At the RPBE on rescaled r²SCAN geometries level, a free-standing 0.42 nm thick (110) film of OsAl (Pm-3m) (2 atomic layers, 300 K, current along [1-10]) (remark: not checked against measurements) shows a ballistic conductance per width of 7.05 G₀/nm, a ballistic conductance per cross-sectional area of 1.27 ×10¹⁵ S/m², a ratio to the bulk's ballistic conductance per area of 0.956 and a ratio to the bulk's conductivity (at the same constant relaxation time) of 0.531.
According to RPBE on rescaled r²SCAN geometries, a free-standing 1.08 nm thick (100) film of PtAl2 (Fm-3m) (7 atomic layers, both faces Al-terminated, 300 K, current along [001]) (remark: not checked against measurements) has a ballistic conductance per width (Fermi level shifted by -0.2 eV) of 10.8 G₀/nm, a ballistic conductance per width (Fermi level shifted by -0.1 eV) of 10.9 G₀/nm, a ballistic conductance per width (Fermi level shifted by +0.1 eV) of 10.0 G₀/nm and a ballistic conductance per width (Fermi level shifted by +0.2 eV) of 11.3 G₀/nm.